At the hybrid DFT (HSE06) level, Hf substituting for Ba in BaAuZn2Ga (I4mm) (1 in 5) shows an electronic DOS in a window of about ±0.4 eV centered on the Fermi energy of 0.385 states/eV per atom.
According to SCAN+rVV10, the titanium rhodium silicide TiRhSi (No. 62) has an electronic DOS in a window of about ±0.4 eV centered on the Fermi energy of 0.682 states/eV per atom.
According to OFR2, Pd6Ge2S (P-62m) has an electronic DOS in a window of about ±0.4 eV centered on the Fermi energy of 0.374 states/eV per atom.
According to r2SCAN+D3(BJ)-ATM+SOC, arsenic at the germanium position (site 1 of 3) in barium magnesium aluminum germanide Ba2Mg3AlGe4 (No. 115) (25% As) has an electronic DOS in a window of about ±0.4 eV centered on the Fermi energy of 0.204 states/eV per atom.
At the rev-vdW-DF2 level, Zr2Ti3NbN6 (Pm) shows an electronic DOS in a window of about ±0.4 eV centered on the Fermi energy of 0.404 states/eV per atom.
At the SOGGA level, Ga2Al2N3As (P1) shows an electronic DOS in a window of about ±0.4 eV centered on the Fermi energy of 0.055 states/eV per atom.
At the r2SCAN-L level, scandium at the tantalum position (6-fold site) in tantalum carbide Ta3C2 (No. 166) (1 in 21) shows an electronic DOS in a window of about ±0.4 eV centered on the Fermi energy of 0.302 states/eV per atom.
At the rMS-RPBEl level, a neutral Mo vacancy in YZrMo4 (F-43m) (24-atom cell) shows an electronic DOS in a window of about ±0.4 eV centered on the Fermi energy of 0.996 states/eV per atom.